First-principles data

CaNiAgSi2 (space group F222, No. 22); DFT (r2SCAN); V/N 17 Å^3/atom
TiNiSi4 (space group P4/mmm, No. 123), +0.8% biaxial strain in the (100) plane; DFT (PBEsol); V/N 15 Å^3/atom
HfPtNiGa (space group P-6m2, No. 187); HISS; V/N 16 Å^3/atom
PtCuAl6 (space group P4/mmm, No. 123); OFR2; V/N 15 Å^3/atom
TaNiGa (space group F-43m), -1% biaxial strain in the (001) plane; TPSS; V/N 15 Å^3/atom
N (space group C2/c); rev-vdW-DF2; V/N 21 Å^3/atom
B6P2AsSb3 (space group P3m1, No. 156), -1.6% biaxial strain in the (10-10) plane; DFT-LDA; V/N 14 Å^3/atom
LaAuOS (space group Cmme, No. 67); DFT (PBEsol); V/N 19 Å^3/atom
GeSnS3Te (space group P3m1, No. 156), -1.5% biaxial strain in the (0001) plane; rVV10; V/N 24 Å^3/atom
Na3Ir3Se5S (space group Cm, No. 8); DFT (r2SCAN); V/N 20 Å^3/atom
ordered Sn0.375Si0.625 (space group R3m, No. 160), at 8 GPa; rev-vdW-DF2; V/N 23 Å^3/atom
Mg2Zr2Hg (space group I4/mmm, No. 139); revTPSS; V/N 22 Å^3/atom
LaIr (space group C2/m, No. 12); optB88-vdW; V/N 29 Å^3/atom
Ga2PN (space group P4/mmm, No. 123); hybrid DFT (HSE06); V/N 13 Å^3/atom
BaPdSiGe2 (space group I4mm), +2% biaxial strain in the (100) plane; MACE-MPA-0 (machine-learned potential); V/N 22 Å^3/atom
Cd5SSe3Te (space group R3m, No. 160), at 8 GPa; PET-OMAD-S (machine-learned potential); V/N 25 Å^3/atom